DFT results

1. Al(C2H5)2Cl on the Al-terminated (100) surface of RuAl: rev-vdW-DF2 (remark: this method missed its lab check on binding energies) harmonic Gibbs free energy of adsorption at 10 Pa and 300 °C -0.22 eV, harmonic Gibbs free energy of adsorption at 10 Pa and 400 °C 0.07 eV